{"compound": "CaMg8Be7Te16", "space_group": "#82", "system": "(114) facet", "method": "DFT (r2SCAN)", "surface energy σ [J/m^2]": 0.3}
{"compound": "CrRh6Ga5", "space_group": "#65", "method": "DFT (r2SCAN)", "E_form [eV per atom]": -0.7}
{"compound": "Zr3PSe3", "space_group": "#11", "method": "DFT (r2SCAN)", "modulus of rigidity [GPa]": 47, "Young's modulus (Y) [GPa]": 116}
{"compound": "scheelite SrWO4", "method": "r2SCANh", "calculated direct band gap [eV]": 5.90, "mass per unit volume [g/cm3]": 6.36, "energy above the convex hull of competing phases [meV per atom]": -123, "experimental value": "density 6.354 g/cm³ (scheelite)"}
{"compound": "SrAl2O4", "space_group": "#4", "method": "DD-r2SCANH with spin-orbit coupling", "smallest vertical gap relative to the band gap E_g, both from DD-r2SCANH [eV]": 0.09}
{"compound": "Sc4Ru3Ga", "space_group": "R-3m", "system": "face: (1 1 0)", "method": "DFT (r2SCAN)", "minimum surface energy among terminations of the (110) plane [J/m^2]": 1.51, "work function Φ of the (110) surface (lowest-energy termination) [eV]": 4.00}
{"compound": "ScRuP", "space_group": "#189", "method": "DFT (r2SCAN)", "volume [A^3/atom]": 15}
{"compound": "Mg3SeS2", "space_group": "#9", "method": "DFT (r2SCAN)", "r2SCAN high-frequency relative permittivity": 3.94}
{"compound": "CdGaSbS", "space_group": "#29", "system": "point defect V_{Cd}×", "method": "r2SCAN+rVV10", "change in net magnetic moment per vacancy [Bohr magnetons]": 0.93}
{"compound": "LaZnGa", "space_group": "#194", "method": "DFT (r2SCAN)", "E_form [eV per atom]": -0.6}
{"compound": "Hf2ZnN", "space_group": "#63", "method": "DFT (r2SCAN)", "surface energy of the most stable facet and termination [J/m^2]": 1.66, "Φ (lowest-energy face, lowest-energy termination) [eV]": 4.65}
{"compound": "TaPdPt2", "space_group": "Pmmn", "method": "DFT (r2SCAN)", "mass per unit volume [g/cm3]": 18.22, "energy above the convex hull of competing phases [meV per atom]": -34, "cohesive energy per atom [eV per atom]": 6.58, "total density of states (TDOS) at E_F [per eV per atom]": 0.41}
{"compound": "Ta3C", "space_group": "#65", "method": "DFT (r2SCAN)", "calculated electronic band gap [eV]": 0.0}
{"compound": "Y3Ge6N11", "space_group": "P4bm", "method": "r2SCAN+rVV10", "calculated electronic band gap [eV]": 3.2}
{"compound": "BeSnAsP", "space_group": "Cc", "method": "r2SCAN+rVV10", "mass per unit volume [g/cm3]": 4.66, "energy above the convex hull of competing phases [meV per atom]": 2, "cohesive energy per atom [eV per atom]": 3.77}
{"compound": "Be2GeSiAs4", "space_group": "#82", "method": "r2SCAN+rVV10", "mass per unit volume [g/cm3]": 4.53, "energy above the convex hull of competing phases [meV per atom]": 0, "cohesive energy per atom [eV per atom]": 3.88}
{"compound": "KLaPdO3", "space_group": "#12", "method": "DFT (r2SCAN)", "remark": "without LO-TO splitting", "highest Γ-point phonon frequency [cm^-1]": 607}
{"compound": "NaNi2O4", "space_group": "#10", "method": "DFT (r2SCAN)", "magnetic moment [μB/atom]": 0.0}
{"compound": "Ag2GaTe3", "space_group": "#9", "method": "r2SCAN+rVV10", "volume [A^3/atom]": 30}
{"compound": "Sr3Zr4V(AsO4)8", "space_group": "C2", "method": "r2SCANh", "E_form [eV per atom]": -2.3}
{"compound": "TiNiSi-type LaPtSn", "space_group": "Pnma", "method": "r2SCAN+rVV10", "magnetic moment [μB/atom]": 0.0}
{"compound": "SrZrN2", "space_group": "#166", "method": "DFT (r2SCAN)", "magnetic moment [μB/atom]": 0.0}
{"compound": "AgMg2GaS4", "space_group": "#121", "system": "(102) facet", "method": "DFT (r2SCAN)", "ionization potential [eV]": 5.9}
{"compound": "SrAu9Zn2", "space_group": "#141", "method": "DFT (r2SCAN)", "volume [A^3/atom]": 19}